formula; symmetry; case; theory; remark; result; experiment
TlBiTe2; R-3m; -; GGA-PBE; -; calculated energy band gap 0.4 eV; -
rhombohedral KScO2; R-3m; +3% uniaxial strain along [1-100], other dimensions held; mBJ; -; calculated minimum direct energy gap 5.541 eV; -
trigonal MgAl2HfO6; P-3m1; -; mBJ; doubtful; me* 3.45 m₀; -
tetragonal FeCoO2; P4/mmm; +0.75% biaxial strain in the (001) plane; GGA-PBEsol; not the ground state; εzz (z normal to the (001) plane) -0.755 %; -
rhombohedral ZrTiN2; R-3m; +0.8% biaxial strain in the (0001) plane; GGA-PBEsol; -; εzz (z normal to the (0001) plane) -0.654 %; -
B2 VRu; Pm-3m; +1% biaxial strain in the (001) plane; DFT-LDA; -; calculated energy band gap 0.0 eV; unstrained VRu (CsCl type, Pm-3m): band gap 0 eV (a metal, no gap)
orthorhombic Ba2TiSnO6; Pmm2; +0.75% biaxial strain in the (001) plane; GGA-PBE; -; "E_strained − E_unstrained 1.336 meV/atom; average in-plane normal stress (+ tensile, − compressive) 2.019 GPa"; -
Si5C3; Cm; -2.4% biaxial strain in the (001) plane, other dimensions held; GFN1-xTB (tight binding); -; "N(E) within ~0.2 eV of EF 0.057 states/eV per atom; E_strained − E_unstrained 18.77 meV/atom; average in-plane normal stress (+ tensile, − compressive) -9.371 GPa"; -
trigonal TiSiC2; P3m1; -; rSCAN; doubtful; directional harmonic mean hole mass ⟨1/mh*⟩⁻¹ 0.751 m₀; -
trigonal AlGa2SbAs2; P3m1; +1% biaxial strain in the (10-10) plane; PET-MAD-S 1.6 (machine-learned potential); -; V/N 25 A^3/atom; -
ScBiSb2S6; -; free-standing 2D crystal; HSE06 hybrid DFT; -; calculated minimum direct energy gap 2.207 eV; -
Ga4Se3S; -; sheet, +0.5% biaxial strain in its plane; GGA-PBEsol; -; ionisation energy 5.9 eV; -
Sn2OF2; C2/m; -; rev-vdW-DF2; -; enthalpy of formation -2.0 eV/atom; -
Nb3WS4Se4; -; free-standing 2D crystal, +3% uniaxial strain in its plane, at right angles to a shortest lattice vector, other dimensions held; PET-OMat-S (machine-learned potential); -; "E_strained − E_unstrained 7.561 meV/atom; uniaxial stress as force per unit width (positive for tension) 2.429 N/m"; -
AlP; F-43m; on the lattice of AlAs; PBE0@PBE; -; calculated minimum direct energy gap 3.535 eV; unstrained AlP (zincblende, F-43m): smallest direct gap 3.62 eV (298 K)
trigonal AlBP2; P3m1; -; GGA-PBE; -; V/N 16 A^3/atom; -
trigonal WAlN2; P3m1; -; PET-OMAD-S (machine-learned potential); -; "shear modulus (VRH average) 93.45 GPa; aggregate Young's modulus Y (VRH) 249.5 GPa; c11 357.7 GPa; c12 204.5 GPa; c13 139.7 GPa; c33 614.1 GPa"; -
hexagonal TaTiC2; P-6m2; -; GGA-PBEsol; -; N(E) within ~0.4 eV of EF 0.437 states/eV per atom; -
tetragonal LiO; P4_2/mmc; -; MACE-MPA-0 (machine-learned potential); -; enthalpy of formation -1.2 eV/atom; Li2O2 (hexagonal, P63/mmc): formation enthalpy -632.62 kJ/mol, or -1.6392 eV/atom (298 K)
HfS2; -; free-standing 2D crystal; GGA-PBE; -; calculated energy band gap 1.4 eV; -
cubic AgCu2Sn; F-43m; at 16 GPa; GGA-PBEsol; -; V/N 14 A^3/atom; -
rhombohedral LiAgTa2O6; R3; -; GGA-PBE; -; V/N 12 A^3/atom; -
hexagonal MoReSe4; P-6m2; -; rev-vdW-DF2; -; "a-axis lattice constant 3.300 Å; lattice parameter c 12.87 Å; crystallographic density Dx 8.181 g/cm3; mean nearest-neighbour distance 2.537 Å"; -
Ga3AlP4; P3m1; +2% uniaxial strain along [0001]; GGA-PBEsol; -; "a-axis lattice constant 3.826 Å; lattice parameter c 12.90 Å; crystallographic density Dx 3.656 g/cm3; mean nearest-neighbour distance 2.360 Å; d_min(P–first shell) 2.358 Å; longest center-to-vertex distance in the P coordination polyhedron 2.405 Å"; -